First-principles data

Crystal	Space group	Functional	Remark	Ba3SrHf2S8–Ba3SrHf2Se8 mixing energy (C2 endmembers as reference) [meV per atom]
monoclinic Ba3SrHf2Se6S2	C2, #5	DFT-LDA	doubtful: it includes the strain energy of another functional's geometry	-19.53